First-principles data

α-cristobalite SiO₂(101) surface with a single-silanol density of 4.9 nm⁻², reaction O-Co(EtCp)* + H2O → O-Co(OH)* + EtCpH (co-reactant's ligand exchange; following O-H* + Co(EtCp)2 → O-Co(EtCp)* + EtCpH; the grafted Co is bonded to one O and one OH of the surface), 1.63 nm² surface cell
functional: HSE06-D3(BJ)//r2SCAN+rVV10
remark: r2SCAN+rVV10 missed its lab check on barriers; a spin crossing wasn't calculated
ΔE‡ measured from the infinitely separated reactants: 0.27 eV
ΔE‡_rev (adsorbed products): 0.53 eV

AlGa₃P₄ in P-43m, #215, Nb at the Ga position, alloy with an ordered atomic arrangement
functional: r2SCAN
Q_Bader(Nb), q = +2: 1.62 e
Q_Bader(Nb), q = +1: 1.51 e
Q_Bader(Nb), q = 0: 1.34 e

fluorine-doped Ga₂O₃ in the α (R-3c) phase (F on 4.17% of O sites, 2.6×10²¹ F atoms per cm³), periodically doped with neutral impurities, r2SCAN cell parameters from before doping, excluding SOC
functional: r2SCAN
remark: the same calculation in HSE06 missed its lab check
computed change in the gap between the host-like VBM and CBM on doping: -0.122 eV

transition state for gas-phase ligand exchange between SiH₂I₂ and SiCl(CH₃)₃ to give SiHClI₂ and SiH(CH₃)₃, reaction path with 2S+1 = 1
functional: ωB97X-D3(BJ)
breaking Si–H bond length: 1.53 Å
breaking-bond Si-H MBO: 0.60
breaking Si–Cl bond length: 2.58 Å
breaking-bond Si-Cl MBO: 0.40
d(Si–Cl) of the forming bond: 2.34 Å
Mayer bond index for the forming Si-Cl bond: 0.69

N₂H₄ + I → NH₂NH + HI reaction with all species adsorbed on Hf/N-terminated HfN(100)
functional: harmonic transition-state theory on rev-vdW-DF2
remark: this method missed its lab check on barriers; freeing the products takes more than this barrier; a lower minimum lies just before the saddle; probably too high; no saddle, and the path may rise further; a reactant or product has no intact minimum
log10 of the forward rate constant in s⁻¹ at 200 °C, per site at unit coverages: -1.7
log10 of the forward rate constant in s⁻¹ at 300 °C, per site at unit coverages: 1.1
log10 of the forward rate constant in s⁻¹ at 400 °C, per site at unit coverages: 3.0

gallium zinc oxide (amorphous, 1 Ga per 2 Zn), Zn atom (neighbours O at 1.96, 2.03, 2.09, 2.19 and 2.42 Å; nearest metal Zn at 2.79 Å), pristine, quenched model 7
functional: r2SCAN ΔSCF
remark: not checked against measurements; a learned potential made the glass
XPS chemical shift ΔE_b of the Zn 2p level relative to its mean in the defect-free film: 0.29 eV

bond scission in TiI₄* yielding TiI₃* + I* on Al-terminated Al₃Ti(110) after adsorption of an additional 17.1 Al atoms nm⁻², surface cell area 1.4 nm²
functional: harmonic transition-state theory on optB88-vdW//rev-vdW-DF2
remark: the same calculation in rev-vdW-DF2 missed its lab check on clean surfaces' barriers; the saddle has no imaginary mode on a rigid slab; may be too fast, as any rise to the separated fragments isn't counted
log10 γ at 300 °C, γ = reaction probability per gas-surface collision: 0.0

the gas-phase ligand exchange TiHF3 + AlH3 → TiH2F2 + AlH2F
functional: ωB97M-V//ωB97X-D3(BJ)
remark: not checked against measurements
heat of reaction ΔH at 298 K: 24.9 kJ mol⁻¹
reaction Gibbs energy Δ_rG at 100 °C and 1 bar: 18.5 kJ mol⁻¹
reaction Gibbs energy Δ_rG at 200 °C and 1 bar: 16.8 kJ mol⁻¹
reaction Gibbs energy Δ_rG at 300 °C and 1 bar: 15.1 kJ mol⁻¹
reaction Gibbs energy Δ_rG at 400 °C and 1 bar: 13.3 kJ mol⁻¹

GaF₃(01-12) with one added GaF₃ unit, reaction GaBr* + F* + HBr(g) → GaBr2* + HF(g) at the added Ga atom (originally bonded to 6 F), 2.01 nm² surface cell
functional: ωB97M-V//r2SCAN+rVV10
remark: not checked against measurements; a state may be metastable
energy of reaction for ligand uptake: -0.30 eV

amorphous In-Ga oxide (In:Ga = 1:1), O atom (of a hydroxyl; neighbours Ga at 1.92 Å (which has 4 O), Ga at 1.98 Å (4 O); H at 0.977 Å; 0.98 Å from the defect) at interstitial H (charge +1; as a hydroxyl; nearest metals Ga at 2.4 Å, Ga at 2.5 Å, Ga at 2.5 Å, Ga at 2.6 Å and In at 3.2 Å)
functional: r2SCAN
remark: such values missed their lab check; a learned potential made the glass
C_Q (e²qQ/h) of ¹⁷O: 6.13 MHz
quadrupolar asymmetry: 0.73

shorted metal-ferroelectric-metal structure of Pca2_1 Hf₀.₅Zr₀.₅O₂(111) with Ru(0001) as top and bottom electrodes, 6 cation planes thick, ordered alloy, hcp Ru strained to fit the film, abrupt single-domain model, polarization counted from cubic fluorite, with Zr in place of all the outermost cations at its top interface, polarized away from the top interface, at the interface that the polarization points toward
functional: r2SCAN+rVV10
remark: not checked against measurements
area-normalised count of contacts from film hafnium to electrode ruthenium: 13.3 per nm²
minimum Hf(film)–Ru(electrode) interatomic distance d_min: 2.99 Å
mean contact distance d(Hf_film–Ru_electrode): 3.29 Å

reaction RuF₅* → RuF₄* + F* on Al-terminated RuAl(100) precovered with 2.8 CH₃CH(CH₂)CH₃ per nm², surface cell area 1.07 nm²
functional: rev-vdW-DF2
d(Ru–F) at the transition state for the bond being cleaved: 2.73 Å
abs(ν_imag) at the TS, rigid slab: 186 1/cm
q_Bader(ads) at the TS: -3.29 e
ΔZPE‡ (forward): -0.04 eV